Calculated properties

Task: estimate the DFT-PBE result for neutral interstitial bromine (Br_i) in B2 cesium bromide (32-atom supercell).
Answer: net spin magnetisation per cell 1 μ_B and largest on-site spin moment 0.394 μ_B

Q: What does PBEsol+D3(BJ) give for a neutral Li-on-S antisite (site 1 of 2) in LiGaS2 in Pna21 (32-atom cell)?
A: The net spin magnetisation per cell is 0.999 μ_B and the largest on-site spin moment is 0.177 μ_B.